Calculated properties

compound & symmetry & theory & result \\
\hline
tetragonal SrAgBi & I4_1md & PET-OMat-S (machine-learned potential) & lowest optical phonon frequency at Γ (imaginary shown as negative) 26.11 cm-1 \\
Ca5Mg & P4/mmm & revTPSS & density of states within about 0.4 eV of the Fermi energy 1.073 states/eV per atom \\